Calculated properties

## amorphous SiO₂ surface with 4.1 OH nm⁻², etch step (*O)2Si(OH)2 + H2O(g) → (*O)Si(OH)3 + *OH (H2O breaking the Si-O back bond, with a neighbouring group of the surface as the proton's relay), Si site with initial Si–O bond lengths of 1.60, 1.63, 1.64 and 1.64 Å, cell area 1.45 nm²
r²SCAN+rVV10 results
remark: this method missed its lab check on barriers; a higher saddle may lie on the way; one patch of a glass that a learned potential made; one site of one small amorphous model; the surface is metastable, as it has a lower form
activation barrier (from the adsorbed state): 2.25 eV
transition-state energy (relative to the separated reactants): 1.55 eV
reverse barrier: 1.76 eV

## amorphous Si₃N₄ with 4.3 NH₂ and 4.3 NH per 100 Å² of surface, reaction N-H* + Hf(OiPr)4 → N-Hf(OiPr)3* + iPrOH (Hf(OiPr)4 = tetraisopropoxohafnium) at a full inhibitor layer of acetic acid (bound by AcOH + NH2* → C2H3O2* + NH3; 4.3 per nm²), surface cell area 1.16 nm²
ωB97M-V//r²SCAN+rVV10 results
remark: not checked against measurements; crowded by its periodic images; its edge-sharing tetrahedra may be unusually reactive; one patch of a glass that a learned potential made; the slab has a lower form
activation barrier (from the adsorbed state): 1.63 eV

## dimer-reconstructed Si(100)-(2×1) surface with each dimer atom capped by one Cl, etch step Cl(g) → Cl (on the site's own Si), with the surface's Ge-Si (the named bond) parted (the first reaction of Cl• near the Si-Ge back bond of (*Ge)(*Si)SiCl2; once the site has reacted with 1 Cl2; Ge in place of one of the site's Si neighbours), 1.18 nm² supercell
HSE06-D3(BJ)//r²SCAN+rVV10 with a ωB97M-V cluster correction results
remark: r2SCAN+rVV10 missed its lab check on barriers; another bond may react more easily; includes the strain of a crowded layer; semilocal DFT tends to lower or remove radicals' barriers; the path was followed in a higher electronic state; the saddle may be that of another motion
activation barrier (from the adsorbed state): 0.05 eV
reverse barrier: 2.59 eV

## otherwise H-covered Ge(110), reaction Ga(CH3)3(g) → Ga(CH3)2* + CH3* (dissociative adsorption) at two bonded surface atoms (bare Ge and bare Ge), 1.36 nm² cell
r²SCAN+rVV10 results
remark: this method missed its lab check on barriers; no saddle was found; the barrier from the intact adsorbed state is unknown
activation barrier (from the start of the path): 0.00 eV

## clean Si(001)-2×1, reaction Si2H6(g) → Si2H5* + H* (dissociative adsorption; Si2H5 goes to the Ge atom and H to the Si atom) at neighbouring atoms of two dimers in one row (bare Si and bare Ge), 2.36 nm² cell
rev-vdW-DF2//r²SCAN+rVV10 results
remark: r2SCAN+rVV10 missed its lab check on barriers; a state with two lone dangling bonds may have a lower, spin-polarized form
activation barrier (from the adsorbed state): 0.47 eV
transition-state energy (relative to the separated reactants): -0.11 eV
reverse barrier: 1.51 eV
overall barrier (largest rise from any state to a later one): 0.47 eV

## amorphous HfO2 with 6.7 OH per nm², reaction SiMe3(NEt2) → SiMe3* + NEt2* (SiMe3(NEt2) = (diethylamino)trimethylsilane), 1.19 nm² cell
rev-vdW-DF2//r²SCAN+rVV10 results
remark: r2SCAN+rVV10 missed its lab check on barriers; one patch of a glass that a learned potential made
activation barrier (from the adsorbed state): 1.71 eV
transition-state energy (relative to the separated reactants): 0.79 eV

## a-Al₂O₃ with a surface OH coverage of 7.2 per nm², reaction O-H* + SiH3Me → O-SiH2Me* + H2 (SiH3Me = methylsilane), surface cell area 1.11 nm²
optB88-vdW//r²SCAN+rVV10 results
remark: r2SCAN+rVV10 missed its lab check on barriers; a higher saddle may lie on the way; includes a surface proton's move; one patch of a glass that a learned potential made; other bonds change too; the slab has a lower form
activation barrier (from the adsorbed state): 0.86 eV

## bare Mo(110), reaction Mo(PhEt)2 → C16H19Mo* + H* (by C-H scission; Mo(PhEt)2 = bis(ethylbenzene)molybdenum) at a full inhibitor layer of 3-hexyne (bound by hexyne → C6H9* + ½ H2; 3.3 per nm²), less one molecule per cell,, 1.54 nm² cell
rev-vdW-DF2//r²SCAN+rVV10 results
remark: not checked against measurements
activation barrier (from the adsorbed state): 0.87 eV